Relaxed structures from a DFT study of these cases:
- a Si dangling bond (backed by three N) with As in place of the Si near the interface of SiO2 on Si3N4
- a Si dangling bond (backed by three N) near the interface of SiO2 on Si3N4

They can include metastable forms and reference structures, such as a clean host or a free molecule. Learned potentials proposed many of the starting structures, and made any amorphous part.

A periodic cell (AsH10N81O75Si96, charge -2), relaxed in r2SCAN:
263
Lattice="11.3 0 0 0 11.3 0 0.0291 0.0511 25.4063" pbc="T T T"
Si 1.051 7.984 0.001
O 6.316 10.189 0.129
Si 6.87 8.672 0.256
Si 3.222 9.786 0.338
O 10.505 10.619 0.308
O 9.046 5.926 0.353
N 1.806 6.519 0.364
N 10.722 7.899 0.435
Si 9.654 2.295 0.67
O 5.008 5.994 0.758
N 4.204 8.425 0.834
O 11.1 3.002 0.908
N 1.681 9.307 0.89
Si 1.158 2.052 1.037
Si 6.144 4.877 1.039
N 3.789 11.194 1.091
N 8.328 3.155 1.241
Si 3.49 3.888 1.29
Si 5.511 10.983 1.26
Si 10.029 6.646 1.429
N 6.283 1.121 1.513
O 2.566 2.594 1.582
N 5.117 3.596 1.62
N 9.274 0.914 1.799
N 6.647 8.013 1.842
Si 10.634 11.164 1.878
Si 7.78 1.651 2.024
N 11.229 5.545 2.008
Si 1.554 6.169 1.996
N 0.684 0.919 2.191
N 2.737 4.988 2.336
N 7.134 5.331 2.39
Si 5.062 8.493 2.407
Si 5.521 2.25 2.616
Si 1.333 9.236 2.605
Si 8.058 3.936 2.769
N 10.996 9.806 2.842
N 5.269 10.141 2.788
N 9.162 7.128 2.911
Si 7.402 6.957 2.967
H 10.285 9.1 2.993
Si 3.814 11.108 2.957
N 1.504 7.575 3.114
N 7.075 2.602 3.349
N 4.27 1.457 3.446
Si 11.003 4.626 3.453
H 3.517 7.167 3.525
N 2.429 10.219 3.496
N 0.895 3.434 3.71
N 9.508 3.856 3.708
N 4.429 7.554 3.712
Si 0.723 1.702 3.84
Si 2.412 4.239 3.855
H 9.707 1.797 4.091
N 10.477 1.255 4.445
N 11.18 5.997 4.647
Si 9.67 6.709 4.553
N 6.82 7.369 4.597
N 2.439 5.668 4.745
Si 1.367 6.922 4.784
N 1.961 1.154 4.892
N 3.429 3.493 4.991
Si 3.593 1.788 5.086
N 8.445 5.535 5.105
Si 1.977 10.725 5.124
H 7.383 2.459 5.198
Si 5.232 7.203 5.198
Si 9.03 3.991 5.439
N 0.382 10.378 5.665
Si 10.329 0.26 5.78
N 8.053 2.688 5.938
Si 7.788 6.817 5.935
N 9.27 7.75 5.861
Si 3.325 4.94 5.967
N 4.883 5.638 6.039
As 4.714 11.055 6.001
N 1.867 7.674 6.282
N 3.086 10.083 6.271
N 8.945 10.646 6.264
H 10.88 4.939 6.351
N 4.293 1.56 6.642
N 10.191 4.25 6.63
N 5.078 8.25 6.609
Si 3.38 8.555 6.934
Si 9.308 9.059 6.908
N 10.778 0.806 7.309
N 2.292 5.122 7.381
N 7.02 6.511 7.412
Si 0.413 10.59 7.378
Si 7.464 2.427 7.542
Si 5.81 5.217 7.455
N 6.098 3.506 7.694
N 7.712 9.126 7.748
Si 7.975 10.869 7.733
Si 1.849 6.744 7.774
N 6.791 0.812 7.888
Si 6.348 8.097 7.886
N 10.772 9.246 7.946
Si 4.705 2.454 8.086
N 1.657 0.149 8.197
Si 10.272 3.734 8.223
N 0.604 3.106 8.267
Si 0.563 1.436 8.424
N 3.18 7.617 8.4
N 8.943 2.663 8.479
Si 1.981 4.003 8.628
N 3.286 3.03 8.882
N 4.915 5.474 8.876
N 0.574 6.894 8.959
N 4.199 10.524 9.07
Si 5.539 0.205 9.193
N 8.9 11.135 9.168
Si 0.21 8.552 9.31
Si 4.33 6.947 9.479
N 5.674 8.038 9.508
Si 2.629 10.848 9.471
Si 9.415 1.428 9.574
N 10.223 4.793 9.581
H 5.275 4.884 9.616
N 5.085 1.745 9.696
N 1.619 9.482 9.897
N 11.085 1.247 9.979
H 9.368 4.752 10.116
N 1.711 4.774 10.172
Si 0.243 5.678 10.204
N 6.508 10.598 10.275
Si 3.565 2.214 10.406
Si 8.058 11.144 10.644
N 2.373 0.968 10.725
Si 5.812 9.144 10.811
N 10.839 8.609 10.902
N 8.442 1.547 10.973
N 3.865 6.443 11.074
H 8.743 6.941 11.105
Si 0.667 0.836 11.364
Si 2.925 4.969 11.357
Si 1.109 9.158 11.48
N 3.691 3.433 11.708
Si 9.94 7.457 11.783
N 11.146 6.176 11.857
O 6.976 8.713 11.947
N 4.435 9.144 11.944
N 8.689 10.718 12.226
Si 3.737 7.611 12.327
N 0.897 10.627 12.296
N 1.999 7.964 12.424
Si 9.076 1.127 12.477
N 10.771 1.565 12.605
O 2.218 5.357 12.792
O 5.626 4.723 12.947
Si 1.133 6.553 12.943
Si 7.399 9.92 12.973
N 6.056 11.053 13.042
Si 4.538 3.517 13.236
N 9.616 8.113 13.339
Si 4.578 10.227 13.311
H 10.144 8.973 13.466
O 5.422 2.24 13.627
O 3.228 11.105 13.557
O 8.049 1.598 13.683
N 4.636 7.026 13.783
Si 1.663 10.715 13.803
Si 5.997 5.951 13.929
O 7.449 6.736 13.936
Si 6.509 1.125 13.957
Si 0.112 1.865 14.124
O 1.215 3.042 14.161
O 0.835 6.821 14.54
Si 8.405 7.945 14.526
O 3.615 3.738 14.615
N 7.559 9.44 14.641
O 0.892 0.539 14.652
O 1.485 9.397 14.702
N 4.83 9.54 14.913
O 10.287 2.228 15.215
O 6.181 5.153 15.35
Si 4.506 7.912 15.255
Si 2.254 3.281 15.388
O 6.391 0.522 15.482
Si 1.518 7.984 15.46
Si 6.278 10.181 15.62
O 3.04 7.617 15.861
O 9.098 7.788 15.987
O 2.433 1.873 16.24
O 1.516 4.353 16.426
O 5.626 7.409 16.355
Si 6.325 5.981 16.723
Si 10.257 2.015 16.804
O 10.486 5.788 16.823
O 0.811 8.21 16.898
O 8.756 1.579 17.145
Si 9.296 6.798 17.241
O 6.164 9.959 17.244
O 0.086 0.97 17.279
Si 1.695 0.897 17.356
Si 0.219 4.676 17.386
O 7.821 6.102 17.354
O 1.971 10.573 17.469
O 10.597 3.373 17.585
O 5.466 5.157 17.779
Si 1.222 9.25 18.086
O 4.691 2.809 18.38
Si 7.983 1.804 18.533
O 7.285 3.268 18.599
Si 5.843 10.783 18.603
O 6.844 0.718 18.695
O 2.266 1.573 18.725
O 9.672 7.51 18.669
O 11.1 9.71 18.726
O 4.388 0.178 18.756
Si 5.808 3.928 18.751
O 0.635 5.149 18.864
Si 3.829 1.657 19.128
O 2.111 8.425 19.195
Si 9.988 8.856 19.542
O 9.071 1.503 19.683
O 8.571 9.599 19.762
O 6.042 9.863 19.931
O 5.752 4.631 20.2
O 3.858 6.597 20.217
Si 0.756 5.005 20.469
Si 2.522 7.502 20.485
O 3.924 2.132 20.672
O 1.858 3.842 20.694
Si 7.382 9.871 20.848
O 1.329 6.468 20.922
O 10.614 8.762 21.049
Si 4.856 5.642 21.096
Si 8.987 1.016 21.225
O 10.657 4.581 21.232
O 7.676 0.06 21.476
Si 3.139 3.276 21.506
O 10.251 0.082 21.596
O 2.886 8.485 21.73
O 8.971 2.444 21.994
O 3.994 4.577 21.968
O 5.821 6.56 21.984
O 7.279 8.748 22.004
Si 10.846 9.976 22.139
Si 10.05 3.594 22.419
O 1.124 10.283 22.363
O 2.661 2.505 22.812
O 11.299 2.728 22.936
Si 6.823 7.449 22.892
Si 2.192 9.23 22.984
O 8.128 6.561 23.276
O 10.126 9.484 23.49
O 9.341 4.383 23.64
Si 1.398 2.983 23.675
O 1.434 4.67 23.736
O 1.265 8.177 23.803
O 3.656 6.625 23.992
O 3.221 9.856 24.075
Si 8.364 5.419 24.423
N 6.107 7.843 24.387
Si 2.526 5.569 24.575
H 9.572 1.859 24.701
O 1.46 1.891 24.867
O 6.937 4.843 24.97
O 3.358 4.306 25.144
Si 4.689 7.242 25.132
Si 9.963 9.294 25.092
O 8.442 8.903 25.333

A periodic cell (AsH10N81O75Si96, charge -1, net moment 1 μB), relaxed in r2SCAN:
263
Lattice="11.3 0 0 0 11.3 0 0.0291 0.0511 25.4063" pbc="T T T"
O 6.313 10.176 0.121
Si 6.87 8.653 0.244
Si 3.215 9.762 0.303
O 10.497 10.616 0.315
O 9.022 5.918 0.359
N 1.799 6.506 0.353
N 10.718 7.892 0.429
Si 9.64 2.291 0.681
O 4.996 5.965 0.78
N 4.192 8.404 0.817
O 11.09 2.992 0.925
N 1.675 9.3 0.871
Si 1.153 2.052 1.05
Si 6.13 4.845 1.069
N 3.781 11.187 1.055
N 8.31 3.14 1.27
Si 3.478 3.872 1.316
Si 5.513 10.96 1.254
Si 10.016 6.641 1.417
N 6.271 1.092 1.568
O 2.56 2.577 1.641
N 5.094 3.562 1.69
N 9.266 0.906 1.815
N 6.634 8.003 1.835
Si 10.624 11.16 1.88
N 11.216 5.54 2.006
Si 1.537 6.171 1.982
Si 7.776 1.637 2.052
N 0.678 0.916 2.204
N 2.723 4.995 2.341
N 7.118 5.319 2.415
Si 5.04 8.467 2.385
Si 1.316 9.23 2.581
Si 5.518 2.208 2.684
Si 8.047 3.928 2.792
N 10.987 9.802 2.845
N 5.219 10.115 2.774
N 9.154 7.13 2.903
Si 3.762 11.079 2.862
Si 7.396 6.955 2.962
H 10.277 9.087 2.962
N 1.488 7.58 3.095
N 7.074 2.584 3.385
Si 10.993 4.634 3.456
H 3.567 7.042 3.514
N 2.4 10.232 3.483
N 4.285 1.347 3.56
N 0.891 3.445 3.736
N 9.504 3.857 3.72
N 4.42 7.543 3.705
Si 0.722 1.71 3.837
Si 2.392 4.274 3.86
H 9.723 1.823 4.1
N 10.485 1.267 4.453
Si 9.663 6.721 4.543
N 11.174 6.013 4.644
N 6.828 7.389 4.593
N 2.431 5.702 4.743
Si 1.354 6.953 4.765
N 1.976 1.158 4.899
N 3.433 3.547 4.996
Si 3.545 1.878 5.096
N 8.44 5.545 5.103
Si 1.948 10.727 5.11
H 7.412 2.455 5.197
Si 5.244 7.233 5.186
Si 9.035 4.008 5.449
N 0.379 10.383 5.671
Si 10.321 0.276 5.784
N 8.073 2.693 5.944
Si 7.79 6.83 5.933
N 9.272 7.76 5.858
Si 3.317 5.001 5.973
N 4.876 5.683 6.042
N 3.154 10.125 6.189
As 4.85 11.014 6.25
N 1.868 7.717 6.263
N 8.946 10.655 6.265
H 10.863 4.986 6.37
N 4.298 1.524 6.597
N 10.185 4.283 6.642
N 5.096 8.306 6.59
Si 3.383 8.577 6.891
Si 9.31 9.066 6.906
N 10.773 0.82 7.309
N 2.284 5.158 7.376
Si 5.806 5.236 7.449
N 7.017 6.527 7.409
Si 0.397 10.604 7.387
Si 7.473 2.444 7.539
N 6.084 3.513 7.656
Si 7.995 10.881 7.746
Si 1.845 6.782 7.768
N 7.719 9.14 7.753
N 6.791 0.818 7.87
Si 6.36 8.112 7.894
N 10.767 9.257 7.949
Si 4.701 2.465 8.059
N 1.659 0.159 8.174
Si 10.272 3.754 8.23
N 0.605 3.121 8.253
Si 0.566 1.452 8.421
N 3.193 7.652 8.367
N 8.94 2.682 8.487
Si 1.978 4.025 8.616
N 3.281 3.037 8.841
N 4.909 5.493 8.865
N 0.582 6.918 8.956
N 4.197 10.569 9.004
Si 5.55 0.221 9.208
N 8.898 11.159 9.179
Si 0.212 8.571 9.317
Si 4.328 6.972 9.469
N 5.675 8.061 9.504
Si 2.627 10.873 9.46
Si 9.417 1.451 9.589
N 10.233 4.809 9.585
H 5.263 4.906 9.612
N 5.088 1.768 9.666
N 1.629 9.501 9.888
N 11.092 1.262 9.975
H 9.377 4.783 10.119
N 1.721 4.788 10.159
Si 0.253 5.695 10.204
N 6.507 10.61 10.281
Si 3.565 2.237 10.386
N 2.381 0.983 10.698
Si 8.06 11.163 10.66
Si 5.842 9.14 10.832
N 10.85 8.629 10.906
N 8.444 1.566 10.984
N 3.867 6.462 11.058
H 8.76 6.957 11.095
Si 2.934 4.984 11.348
Si 0.669 0.849 11.367
Si 1.125 9.174 11.479
N 3.698 3.446 11.686
Si 9.949 7.474 11.786
N 11.159 6.194 11.85
O 7.01 8.721 11.947
N 4.454 9.152 11.935
N 8.701 10.734 12.23
Si 3.748 7.621 12.325
N 0.919 10.646 12.289
N 2.012 7.977 12.413
Si 9.085 1.144 12.489
N 10.781 1.578 12.602
O 2.229 5.369 12.781
O 5.62 4.731 12.935
Si 1.146 6.567 12.94
Si 7.421 9.927 12.988
N 6.074 11.056 13.039
Si 4.54 3.521 13.23
N 9.618 8.12 13.341
Si 4.595 10.233 13.314
H 10.168 8.96 13.495
O 3.245 11.113 13.545
O 5.425 2.24 13.605
O 8.053 1.609 13.688
N 4.64 7.033 13.775
Si 1.68 10.725 13.802
Si 5.999 5.953 13.925
O 7.45 6.741 13.929
Si 6.513 1.131 13.959
Si 0.118 1.873 14.128
O 1.214 3.054 14.167
O 0.844 6.833 14.531
Si 8.408 7.941 14.532
O 0.903 0.545 14.644
O 3.615 3.733 14.604
N 7.57 9.442 14.649
O 1.5 9.402 14.689
N 4.841 9.542 14.909
O 10.282 2.214 15.211
O 6.181 5.149 15.34
Si 4.512 7.914 15.254
Si 2.259 3.28 15.394
O 6.39 0.526 15.481
Si 1.525 7.992 15.459
Si 6.285 10.184 15.627
O 3.047 7.622 15.858
O 9.106 7.778 15.986
O 2.437 1.868 16.237
O 5.634 7.404 16.345
O 1.525 4.349 16.435
Si 6.329 5.972 16.719
Si 10.255 2.002 16.802
O 10.495 5.782 16.822
O 0.808 8.216 16.887
O 8.756 1.561 17.148
Si 9.301 6.786 17.24
O 6.167 9.956 17.246
O 0.089 0.961 17.271
O 7.825 6.091 17.344
Si 1.697 0.891 17.356
Si 0.22 4.665 17.39
O 1.972 10.567 17.469
O 10.596 3.363 17.576
O 5.468 5.148 17.772
Si 1.219 9.246 18.084
O 4.69 2.799 18.376
Si 7.981 1.795 18.534
O 7.284 3.259 18.589
Si 5.842 10.774 18.61
O 6.843 0.709 18.704
O 2.265 1.568 18.723
Si 5.807 3.917 18.743
O 9.674 7.498 18.668
O 11.097 9.702 18.727
O 4.385 0.167 18.755
O 0.622 5.128 18.875
Si 3.829 1.647 19.125
O 2.102 8.406 19.188
Si 9.986 8.844 19.54
O 9.066 1.501 19.69
O 8.568 9.583 19.764
O 6.039 9.849 19.934
O 5.748 4.616 20.195
O 3.848 6.571 20.205
Si 0.746 4.987 20.479
Si 2.514 7.479 20.473
O 3.922 2.117 20.67
O 1.844 3.82 20.707
Si 7.38 9.854 20.849
O 1.323 6.45 20.926
O 10.61 8.75 21.049
Si 4.846 5.622 21.087
Si 8.981 1.003 21.227
O 10.653 4.563 21.257
Si 3.134 3.256 21.504
O 7.676 11.34 21.483
O 10.251 0.075 21.594
O 2.888 8.463 21.716
O 8.963 2.425 22.011
O 3.988 4.558 21.967
O 5.802 6.546 21.981
O 7.277 8.728 22.008
Si 10.844 9.968 22.129
Si 10.042 3.573 22.435
O 1.124 10.272 22.354
O 2.658 2.481 22.814
Si 6.814 7.425 22.881
O 11.288 2.704 22.965
Si 2.19 9.213 22.959
O 8.106 6.521 23.277
O 10.13 9.482 23.49
Si 1.399 2.963 23.674
O 9.33 4.353 23.668
O 1.438 4.647 23.74
O 1.268 8.161 23.787
O 3.664 6.586 23.996
O 3.223 9.839 24.052
Si 8.342 5.39 24.431
N 6.107 7.816 24.389
Si 2.527 5.541 24.576
H 9.552 1.853 24.716
O 1.48 1.895 24.891
O 6.921 4.808 25
Si 4.693 7.207 25.13
Si 9.96 9.291 25.085
O 3.35 4.277 25.171
O 8.441 8.898 25.338
Si 1.073 8.02 25.386

A periodic cell (AsH10N81O75Si96, charge -1, net moment 1 μB), relaxed in r2SCAN:
263
Lattice="11.3 0 0 0 11.3 0 0.0291 0.0511 25.4063" pbc="T T T"
O 6.308 10.152 0.128
Si 6.871 8.63 0.237
N 1.798 6.48 0.334
Si 3.215 9.74 0.296
O 10.499 10.597 0.312
O 8.996 5.914 0.365
N 10.72 7.87 0.417
Si 9.634 2.265 0.683
O 4.992 5.936 0.789
N 4.189 8.377 0.808
O 11.089 2.958 0.922
N 1.674 9.278 0.861
Si 1.155 2.022 1.051
Si 6.124 4.814 1.085
N 3.782 11.16 1.066
N 8.308 3.114 1.284
Si 3.48 3.837 1.315
Si 5.515 10.928 1.269
Si 10.013 6.624 1.407
N 6.272 1.056 1.601
O 2.563 2.541 1.654
N 5.09 3.525 1.717
N 9.264 0.879 1.818
N 6.632 7.976 1.825
Si 10.621 11.135 1.878
N 11.21 5.514 1.988
Si 1.531 6.143 1.958
Si 7.779 1.612 2.07
N 0.676 0.89 2.208
N 2.717 4.97 2.322
N 7.112 5.295 2.429
Si 5.035 8.43 2.372
Si 1.309 9.202 2.566
Si 5.522 2.169 2.718
Si 8.043 3.907 2.803
N 10.983 9.775 2.839
N 5.21 10.073 2.785
N 9.158 7.115 2.895
Si 3.756 11.037 2.866
Si 7.402 6.938 2.954
H 10.271 9.061 2.953
N 1.483 7.552 3.068
N 7.079 2.56 3.405
Si 10.99 4.618 3.444
H 3.622 6.919 3.489
N 2.386 10.202 3.486
N 4.31 1.275 3.616
N 0.89 3.429 3.728
N 9.503 3.849 3.726
N 4.419 7.503 3.692
Si 0.717 1.697 3.833
Si 2.393 4.253 3.843
H 9.731 1.859 4.115
N 10.478 1.275 4.454
Si 9.67 6.715 4.535
N 11.175 5.994 4.627
N 6.842 7.389 4.582
N 2.436 5.681 4.721
Si 1.352 6.924 4.727
N 1.975 1.147 4.893
N 3.45 3.536 4.972
Si 3.536 1.874 5.103
N 8.448 5.547 5.111
Si 1.916 10.718 5.096
H 7.439 2.444 5.218
Si 5.259 7.223 5.168
Si 9.052 4.013 5.457
N 0.351 10.4 5.656
Si 10.311 0.303 5.798
N 9.287 7.768 5.845
Si 7.804 6.843 5.926
N 8.11 2.686 5.955
Si 3.325 4.993 5.956
N 4.884 5.678 6.023
N 1.853 7.69 6.218
N 3.097 10.102 6.196
N 8.953 10.661 6.278
H 10.879 4.987 6.383
N 4.246 1.557 6.634
N 5.089 8.3 6.562
N 10.199 4.285 6.65
As 4.683 11.001 6.717
Si 3.358 8.511 6.807
Si 9.333 9.067 6.903
N 10.768 0.83 7.33
N 2.291 5.151 7.357
Si 5.824 5.258 7.433
N 7.024 6.552 7.399
Si 0.397 10.623 7.372
Si 7.519 2.467 7.555
N 6.117 3.539 7.625
Si 1.835 6.769 7.743
N 7.732 9.146 7.76
Si 8.045 10.882 7.772
N 6.843 0.833 7.877
Si 6.359 8.131 7.88
N 10.797 9.265 7.937
N 1.673 0.181 8.119
Si 4.718 2.541 8.057
N 0.63 3.121 8.241
Si 10.296 3.75 8.239
N 3.19 7.651 8.314
Si 0.569 1.455 8.457
N 8.969 2.676 8.514
Si 1.989 4.032 8.62
N 4.324 10.769 8.593
N 4.934 5.524 8.849
N 3.322 3.09 8.863
N 0.59 6.936 8.932
Si 5.696 0.342 9.204
N 8.916 11.154 9.223
Si 0.281 8.602 9.301
Si 4.315 6.99 9.447
Si 2.689 10.928 9.366
N 5.634 8.123 9.479
N 10.24 4.832 9.57
H 5.275 4.939 9.603
Si 9.454 1.454 9.653
N 5.178 1.856 9.65
N 1.741 9.519 9.846
N 11.136 1.292 10.022
N 1.72 4.818 10.141
H 9.409 4.754 10.138
Si 0.254 5.723 10.189
N 6.477 10.633 10.3
Si 3.64 2.241 10.383
N 2.622 0.881 10.571
Si 8.054 11.172 10.696
N 10.918 8.707 10.877
Si 5.85 9.138 10.852
N 8.403 1.572 10.993
N 3.861 6.479 11.032
H 8.804 7.081 10.997
Si 2.925 4.994 11.338
Si 0.749 1.069 11.504
Si 1.181 9.277 11.455
N 3.686 3.456 11.683
Si 9.979 7.562 11.739
N 11.157 6.255 11.813
N 4.439 9.175 11.91
O 7.003 8.727 11.955
Si 3.738 7.635 12.307
N 0.942 10.727 12.271
N 8.645 10.758 12.27
N 2.021 8.026 12.399
Si 8.986 1.183 12.545
N 10.61 1.621 12.686
O 2.217 5.411 12.758
Si 1.139 6.618 12.911
O 5.595 4.709 12.951
Si 7.379 9.939 13.017
N 6.028 11.056 13.054
Si 4.479 3.528 13.254
N 9.6 8.166 13.303
Si 4.55 10.242 13.322
H 10.142 9.007 13.487
O 3.227 11.137 13.582
O 7.926 1.655 13.713
O 5.303 2.215 13.651
N 4.638 7.037 13.748
Si 1.643 10.791 13.805
Si 5.992 5.948 13.911
O 7.446 6.733 13.891
Si 6.418 1.131 13.995
Si 0.04 1.924 14.145
O 1.121 3.125 14.222
O 0.8 6.877 14.494
Si 8.399 7.936 14.501
O 3.547 3.776 14.614
O 0.854 0.598 14.654
N 7.532 9.424 14.662
O 1.451 9.45 14.683
N 4.805 9.528 14.907
Si 4.476 7.902 15.235
O 10.239 2.258 15.277
O 6.178 5.162 15.334
Si 2.199 3.307 15.417
Si 1.483 8.031 15.429
O 6.324 0.503 15.509
Si 6.242 10.16 15.643
O 3 7.621 15.81
O 9.107 7.75 15.946
O 2.404 1.887 16.246
O 5.578 7.395 16.346
O 1.502 4.364 16.496
Si 6.298 5.977 16.718
O 10.453 5.757 16.84
Si 10.234 2.006 16.851
O 0.784 8.227 16.874
O 8.739 1.541 17.188
Si 9.275 6.787 17.228
O 0.066 0.953 17.299
O 6.137 9.93 17.264
Si 1.674 0.894 17.354
Si 0.186 4.662 17.434
O 7.787 6.123 17.352
O 1.96 10.568 17.465
O 10.583 3.349 17.661
O 5.446 5.13 17.761
Si 1.2 9.248 18.074
O 4.674 2.778 18.364
Si 7.953 1.78 18.56
O 7.26 3.246 18.603
O 9.65 7.516 18.648
Si 5.819 10.754 18.625
O 6.818 0.69 18.729
O 2.248 1.557 18.729
Si 5.782 3.903 18.735
O 11.083 9.711 18.726
O 4.363 0.146 18.772
O 0.577 5.164 18.912
Si 3.812 1.633 19.122
O 2.071 8.395 19.183
Si 9.97 8.851 19.53
O 9.031 1.498 19.725
O 8.555 9.59 19.773
O 6.022 9.83 19.953
O 5.715 4.604 20.187
O 3.826 6.564 20.2
Si 0.725 4.991 20.507
Si 2.495 7.476 20.47
O 3.912 2.117 20.663
O 1.82 3.815 20.713
Si 7.366 9.841 20.861
O 1.316 6.449 20.963
O 10.601 8.745 21.04
Si 4.821 5.612 21.08
Si 8.957 0.99 21.255
O 10.641 4.556 21.297
Si 3.116 3.247 21.497
O 7.658 11.32 21.515
O 10.235 0.067 21.611
O 2.887 8.468 21.705
O 8.946 2.408 22.048
O 3.964 4.552 21.968
O 5.784 6.532 21.974
O 7.278 8.702 22.012
Si 10.836 9.957 22.124
O 1.115 10.266 22.355
Si 10.033 3.551 22.461
O 2.65 2.457 22.803
Si 6.806 7.397 22.872
Si 2.188 9.21 22.95
O 11.277 2.674 22.985
O 8.087 6.477 23.271
O 10.129 9.458 23.486
Si 1.396 2.932 23.674
O 9.332 4.326 23.705
O 1.439 4.615 23.745
O 1.275 8.147 23.776
O 3.673 6.552 23.994
O 3.222 9.831 24.048
Si 8.327 5.364 24.44
N 6.109 7.788 24.388
Si 2.535 5.507 24.568
H 9.535 1.826 24.72
O 1.494 1.869 24.895
O 6.911 4.772 25.016
Si 4.697 7.175 25.129
Si 9.961 9.273 25.079
O 3.358 4.243 25.169
O 8.442 8.885 25.339
Si 1.075 7.997 25.371
